DFT results

## CoPtCu6 (P4/mmm), neutral Cu-on-Pt antisite, 32-atom cell
DFT-PBE results
avg. 1NN radial relaxation around the defect (+ outward, − inward): -0.034 Å
maximum change in position of a host atom: 0.039 Å

## Ga4Al4P5As3 (P1), neutral gallium vacancy defect (site 1 of 4), 32-atom supercell
DFT-PBE results
avg. 1NN radial relaxation around the defect (+ outward, − inward): -0.136 Å
maximum change in position of a host atom: 0.273 Å

## D022 TaAl3 (I4/mmm), neutral Al vacancy (site 1 of 2), 36-atom cell
DFT-PBE results
avg. 1NN radial relaxation around the defect (+ outward, − inward): -0.030 Å
maximum change in position of a host atom: 0.065 Å

## LiMg2Ga (Fm-3m), neutral lithium vacancy defect, 32-atom supercell
DFT (LDA) results
avg. 1NN radial relaxation around the defect (+ outward, − inward): -0.103 Å
maximum change in position of a host atom: 0.103 Å

## α-PbO, neutral oxygen vacancy defect, biaxial ε∥ = -1.5% on (001), 32 atoms/cell
rev-vdW-DF2 results
avg. 1NN radial relaxation around the defect (+ outward, − inward): -0.069 Å
maximum change in position of a host atom: 0.074 Å

## Y2ScAlN4 (R-3m), neutral nitrogen vacancy defect (next to 3 Sc and 3 Y), 32-atom supercell
DFT-PBE results
avg. 1NN radial relaxation around the defect (+ outward, − inward): 0.063 Å
maximum change in position of a host atom: 0.076 Å

## CaZrPt6B (P4mm), neutral boron vacancy defect, 36-atom supercell
DFT-PBEsol results
avg. 1NN radial relaxation around the defect (+ outward, − inward): -0.141 Å
maximum change in position of a host atom: 0.509 Å

## In3Al3As2Sb4 (P3m1), neutral aluminum antisite on the indium site (site 1 of 3), 48-atom supercell
DFT (r2SCAN) results
avg. 1NN radial relaxation around the defect (+ outward, − inward): -0.130 Å
maximum change in position of a host atom: 0.159 Å

## CuPt-ordered In2PAs (R3m), neutral In-on-P antisite, 28-atom cell
DFT (r2SCAN) results
avg. 1NN radial relaxation around the defect (+ outward, − inward): 0.170 Å
maximum change in position of a host atom: 0.212 Å

## TiPtSe4 (P-3m1), neutral titanium vacancy defect, 36-atom supercell
PBE+D3(BJ) results
avg. 1NN radial relaxation around the defect (+ outward, − inward): -0.060 Å
maximum change in position of a host atom: 0.228 Å

## CuP2 (P21/c), neutral phosphorus vacancy defect (5-fold site), 24-atom supercell
DFT (r2SCAN) results
avg. 1NN radial relaxation around the defect (+ outward, − inward): 0.194 Å
maximum change in position of a host atom: 0.570 Å

## Al3In2As3Sb2 (Cm), neutral As vacancy (site 2 of 3), 30-atom cell
DFT-PBEsol results
avg. 1NN radial relaxation around the defect (+ outward, − inward): -0.185 Å
maximum change in position of a host atom: 1.046 Å